Calculated properties

At the r2SCAN meta-GGA level, TiTaN3 (C2/m, monoclinic) shows a formation energy from the elements of -1.44 eV per atom.
At the r2SCAN+rVV10 level, PAt3O4 (P4/nmm) shows a theoretical density of 5.36 g/cm^3 and a ΔE vs. competing phases of 0 meV atom⁻¹.
According to r2SCAN+rVV10, Mg2MoSe3 (P1) has a theoretical smallest direct gap of 1.54 eV.
At the r2SCAN meta-GGA level, a (10-14) slab of Sc2Mn3Ni (R-3m, rhombohedral) shows a surface energy σ of 1.79 J/m2.